Formula  Space group  Case  Method  Remark  Result
hexagonal AuAgY2Se4  P-6m2, No. 187  -  r2SCAN+rVV10  -  absolute value of the nuclear quadrupole coupling constant of gold 544 MHz; highest pure quadrupole resonance frequency of gold 272 MHz
MgxMn1−xSe (x = 0.25)  P6_3mc, No. 186  substitutionally disordered alloy  r2SCAN+rVV10  -  enthalpy of mixing 5.6 meV/atom; ΔH_mix/[x(1 − x)] 0.060 eV per shared site; net spin moment ms 0.00 Bohr magnetons per atom
monoclinic Pt2PdCoLa8  P2/m, No. 10  -  DFT (r2SCAN)  -  electric field gradient (EFG) Vzz at platinum nuclei -30.9 ×10²¹ V/m²; quadrupole asymmetry parameter for platinum 0.80
monoclinic Al2Ca4Si2O11  C2, No. 5  Al-on-Si antisite, under the most favorable growth conditions for the defect  r2SCAN with HSE06 band edges  further charges may be stable  formation energy (EF = Eg/2) -0.87 eV
rhombohedral Ag  R-3m, No. 166  -  DFT (r2SCAN)  -  hyperbolic spectral bandwidth Δ(ħω) 0.00 eV
orthorhombic InAuSrBa  Amm2, No. 38  gold-197 Mössbauer spectra  DFT (r2SCAN)  -  Au quadrupole splitting 3.91 mm/s; electric field gradient (EFG) Vzz at gold nuclei 33.6 ×10²¹ V/m²; quadrupole asymmetry parameter for gold 0.78
tetragonal NbP(001) on a tetragonal Fe2B(101) substrate  -  -  r2SCAN+rVV10  the work of separation and contact potential missed their lab checks  work of separation W_sep 3.31 J m-2; ΔΦ (NbP relative to Fe2B) 0.36 eV
CaMoO3  P-1  -  r2SCAN+U shifted to the HSE06 gap  -  direct absorption coefficient at 589 nm 29 per μm